Simulation summary

Calculations on CaLaIrZn (No. 38) (uniaxial [001] strain of -2.25%, laterally clamped) with HSE yield a N(E) within ~0.2 eV of EF of 0.508 states/eV per atom, an avg. Fermi velocity vF of 4.297 10⁵ m/s, an E(ε) − E(0) of 3.194 meV/atom and a σ (uniaxial, tension positive) of -1.872 GPa. Calculations on ordered Mg0.25Hg0.75Se0.75Te0.25 (No. 156) (under biaxial strain of -3% in the (11-20) plane) with PET-MAD-S 1.6+D3(BJ) (machine-learned potential) yield an E(ε) − E(0) of 9.241 meV/atom and an average of the two in-plane principal stresses (tension taken as positive) of -1.605 GPa.